DFT results

formula  space group  case  method  remark  result
beta-gallium sesquioxide  C2/m  (S(O) + V(O)) complex, on the O site with 3 Ga neighbours at a mean 1.91 Å and the O site with 4 Ga neighbours at a mean 2.01 Å, net spin 1 μB at charge +3 and 0 μB at charge +2  r2SCAN meta-GGA  one charge is never the lowest (negative U); the same atoms are lower as another defect; the pair isn't bound at some charges; one charge would lose its carrier to a band; the host also self-traps holes; such energies were too low in their lab check  optical ionization energy (vertical) for hole detrapping from charge +3 0.91 eV
bixbyite In2O3  Ia-3  Te on O's site, net spin 1 μB at charge +1 and 0 μB at charge 0  r2SCAN meta-GGA  one charge is never the lowest (negative U); such energies were too low in their lab check  vertical photoionization energy for electron emission from charge state 0 1.07 eV